An ordered monolayer of the carboxylic acid C7H6O2 (R-COOH → RCOO* + ½ H2, R = phenyl) on pristine Co(0001) (4.76 molecules/nm², 2 per cell) was studied in optB88-vdW on rev-vdW-DF2 geometries (remark: not checked against measurements; uncertain by about 0.2 μB), where its adsorption-induced change in the spin magnetic moment of the ferromagnetic slab equals -0.1 μB per molecule.